DFT results

| crystal | space group | system | method | remark | result |
|---|---|---|---|---|---|
| CuAl2 | #140 | Rh incorporated on the Al sublattice | RPBE + defect scattering theory | not checked against measurements | isotropic average of the dilute-limit defect resistivity per at.% 10.5 μΩ cm per at.% |
| reaction SiN(C(CH3)(NCH3))(CH3)* → Me-amd* + Si* on Si-terminated CoSi2(111) | - | Me-amd: N,N'-dimethylacetamidinate | optB88-vdW//rev-vdW-DF2 | not checked against measurements | ΔE of reaction with adsorbates at infinite separation 0.47 eV |
| Pca2_1 Hf0.5Zr0.5O2 (001) slab in vacuum (12 cation layers) | - | P ∥ c, alternating Hf/Zr planes, 2 H2O(ads) per face and 1 H⁺ moved (P+ face → P− face) per 26 Å² | r2SCAN+rVV10 | not checked against measurements | mean M–(μ_3-O) bond distance on the face with negative bound charge 2.10 Å; avg. O Bader charge (bound to 3 cations, negative polar face) -1.31 e; mean M–(μ_4-O) bond distance on the face with negative bound charge 2.19 Å; avg. O Bader charge (bound to 4 cations, negative polar face) -1.34 e; mean bond distance to the cation for 1-coordinate OH on the negatively polarised face 2.14 Å; average net Bader charge of 1-fold cation-coordinated OH at the negative polar surface -0.69 e |
| Langmuir–Hinshelwood step RhCl(PF3)2* + BH2* → Rh(PF3)2* + BH2Cl* on Rh(211) | - | - | RPBE//rev-vdW-DF2 | this method puts whole depositions too far uphill; a bond is so stretched that an adsorbate may be little more than its pieces | ΔE of reaction with adsorbates at infinite separation -0.05 eV |
| 4H-SiC | P63mc | As on Si's site next to F on C's site, in its lowest form at each charge | r2SCAN meta-GGA | not checked against measurements | defect relaxation volume for q = 0 9.2 Å3; biaxial strain coefficient of the formation energy, (001) plane, tensile strain positive, charge state q = 0 -62 meV/%; strain derivative of the defect formation energy for uniaxial stress along [100] (tensile strain positive), charge state 0, minimum over defect orientations -99 meV/%; strain derivative of the defect formation energy for uniaxial stress along [100] (tensile strain positive), charge state 0, maximum over defect orientations 106 meV/% |
| β-Si3N4 | #176 | Rh incorporated on the Si sublattice, total spin moment of 0 μB in the +1 charge state and 1 μB in the 0 charge state | r2SCAN meta-GGA | - | mass-weighted atomic displacement between the relaxed +1 and 0 charge states 1.44 amu^½ Å; largest single-atom relaxation between charge states +1 and 0 0.11 Å |
| gaseous ReBr3 | - | name: rhenium tribromide | ωB97X-D3(BJ) | - | shortest distance from the central rhenium atom to a ligand bromine atom 2.379 Å; maximum Re–Br distance (central atom to ligand) 2.388 Å; min ∠Br-Re-Br 97 deg; max. bond angle Br-Re-Br 132 deg |
| gaseous SbOBr | - | name: bromooxoantimony | ωB97X-D3(BJ) | - | Sb–O distance 1.785 Å; Sb–Br distance 2.490 Å; angle subtended at Sb by Br and O 104 deg |
| PdBi2 | #139 | r²SCAN geometry | HSE06 + Boltzmann transport with a constant relaxation time | the same calculation in r2SCAN missed its lab check on Hall coefficients for a constant mean free path; without dispersion, so weakly bound layers or chains may lie too far apart; the lattice has imaginary phonons at 295 K in one or more functionals | ordinary RH (B ∥ a, B → 0, 295 K) -1.25 ×10⁻¹⁰ m³/C; normal Hall coefficient at 295 K in a weak magnetic field parallel to c (negative for n-type conduction) -1.85 ×10⁻¹⁰ m³/C; orientationally averaged weak-field ordinary Hall coefficient at 295 K -1.45 ×10⁻¹⁰ m³/C |
| GaSb | - | Cr incorporated on the Ga sublattice | DD-RSH-CAM | a charge may not be stable; this method missed its lab check | lower limit of the stable charge states -2 e |
| the gas-phase dissociation BeBr → Be + Br | - | - | r2SCAN-D4//ωB97X-D3(BJ) | not checked against measurements | ΔE_diss(0 K) 3.62 eV |
| the asymmetric 21.8° grain boundary (1 -5 3)/(1 -17 5) (Σ21) in L12 Al3Sc | - | - | r2SCAN meta-GGA | not checked against measurements | grain boundary energy per unit area 1.12 J m-2 |